First-principles data

- GeSi2N4 (space group P21/m), +1.6% biaxial strain in the (001) plane: DFT (PBE) distance from germanium to the furthest atom in its first coordination sphere 1.885 Å, strain perpendicular to the (001) plane -1.194 %